DFT results

| Compound | System | Method | Remark | 0 K bond dissociation energy [eV] |
|---|---|---|---|---|
| gas-phase dissociation BMe(NH2)2 → B(NH2)2 + CH3 | - | ωB97M-V//ωB97X-D3(BJ) | not checked against measurements | 4.55 |
| gas-phase dissociation Mo(cod)(CO)3 → Mo(cod)(CO)2 + CO | cod: 1,5-cyclooctadiene | r2SCAN-D4//ωB97X-D3(BJ) | not checked against measurements | 2.23 |
| the gas-phase dissociation SH(OMe) → S(OMe) + H | - | B2GP-PLYP-D3(BJ)//ωB97X-D3(BJ) | not checked against measurements | 3.14 |
| cleavage of the IrH–H bond in gas-phase IrH2 | - | B2GP-PLYP-D3(BJ)//ωB97X-D3(BJ) | not checked against measurements | 3.00 |
| gas-phase dissociation iBu → CH3CH(CH)CH3 + H | parent molecule: isobutyl radical | ωB97M-V//ωB97X-D3(BJ) | not checked against measurements | 4.61 |
| cleavage of the NBr–H bond in gas-phase NHBr | - | PBE0-D3(BJ)//ωB97X-D3(BJ) | not checked against measurements | 3.34 |
| gas-phase dissociation SnCl3(OMe) → SnCl2(OMe) + Cl | - | r2SCAN-D4//ωB97X-D3(BJ) | not checked against measurements | 3.47 |
| the gas-phase dissociation Mo(CO)3(NH3) → Mo(CO)3 + NH3 | - | r2SCAN-D4//ωB97X-D3(BJ) | not checked against measurements | 1.29 |
| cleavage of the SnCl3(OH2)–Cl bond in gas-phase SnCl4(OH2) | - | r2SCAN-D4//ωB97X-D3(BJ) | not checked against measurements | 3.38 |
| gas-phase dissociation OsMe2 → OsMe + CH3 | - | ωB97M-V//ωB97X-D3(BJ) | not checked against measurements | 2.69 |
| cleavage of the CBr–O bond in gas-phase COBr | - | ωB97M-V//ωB97X-D3(BJ) | not checked against measurements | 7.66 |
| gas-phase dissociation TaF5(OMe2) → TaF5 + Me2O | - | r2SCAN-D4//ωB97X-D3(BJ) | not checked against measurements | 1.07 |
| loss of CH3 from CH3CF3 to give CF3 in the gas phase | parent molecule: 1,1,1-trifluoroethane | ωB97M-V//ωB97X-D3(BJ) | not checked against measurements | 4.43 |
| cleavage of the WBr–Br bond in gas-phase WBr2 | - | PBE0-D3(BJ)//ωB97X-D3(BJ) | not checked against measurements | 3.88 |
| cleavage of the AsO–F bond in gas-phase AsOF | - | CCSD(T)//ωB97X-D3(BJ) | not checked against measurements | 4.84 |
| gas-phase dissociation BCl2(SMe) → BCl(SMe) + Cl | - | B2GP-PLYP-D3(BJ)//ωB97X-D3(BJ) | not checked against measurements | 4.99 |
| the gas-phase dissociation BF2Cl → BF2 + Cl | - | ωB97M-V//ωB97X-D3(BJ) | not checked against measurements | 5.31 |
| loss of SiH3 from Mg(SiH3)Cl to give MgCl in the gas phase | - | CCSD(T)//ωB97X-D3(BJ) | not checked against measurements | 2.55 |
| loss of C6H6 from W(C6H6)2 to give W(C6H6) in the gas phase | - | PBE0-D3(BJ)//ωB97X-D3(BJ) | not checked against measurements; a ground state's spin is unsure | 4.09 |
| cleavage of the RuCl(CO)–Cl bond in gas-phase RuCl2(CO) | - | PBE0-D3(BJ)//ωB97X-D3(BJ) | not checked against measurements; a ground state's spin is unsure | 3.43 |
| loss of NH3 from BF3(NH3) to give BF3 in the gas phase | - | r2SCAN-D4//ωB97X-D3(BJ) | not checked against measurements | 0.87 |
| gas-phase dissociation PMe2(NEt2) → PMe(NEt2) + CH3 | - | ωB97M-V//ωB97X-D3(BJ) | not checked against measurements | 2.97 |
| cleavage of the OH–Br bond in gas-phase HOBr | - | PBE0-D3(BJ)//ωB97X-D3(BJ) | not checked against measurements | 2.04 |
| gas-phase dissociation Cu(acac)(NH3) → Cu(acac) + NH3 | acac: acetylacetonato | ωB97M-V//ωB97X-D3(BJ) | not checked against measurements | 1.15 |
| the gas-phase dissociation Mo(CO)3(PH3) → Mo(CO)3 + PH3 | - | PBE0-D3(BJ)//ωB97X-D3(BJ) | not checked against measurements | 1.34 |
| loss of NH3 from LaCl3(NH3) to give LaCl3 in the gas phase | - | CCSD(T)//ωB97X-D3(BJ) | not checked against measurements | 1.23 |
| gas-phase dissociation SiCl2(OtBu) → SiCl2 + OtBu | - | PBE0-D3(BJ)//ωB97X-D3(BJ) | not checked against measurements | 3.13 |
| the gas-phase dissociation Si(nPr)Cl2 → Si(nPr)Cl + Cl | - | r2SCAN-D4//ωB97X-D3(BJ) | not checked against measurements | 3.72 |
| gas-phase dissociation TeH(SMe) → Te(SMe) + H | - | PBE0-D3(BJ)//ωB97X-D3(BJ) | not checked against measurements | 2.45 |
| cleavage of the ZrF2(NH2)–F bond in gas-phase ZrF3(NH2) | - | r2SCAN-D4//ωB97X-D3(BJ) | not checked against measurements | 6.64 |
| cleavage of the CrCl–Cl bond in gas-phase CrCl2 | - | B2GP-PLYP-D3(BJ)//ωB97X-D3(BJ) | not checked against measurements | 3.75 |
| cleavage of the AlBr2–Br bond in gas-phase AlBr3 | - | ωB97M-V//ωB97X-D3(BJ) | not checked against measurements | 4.17 |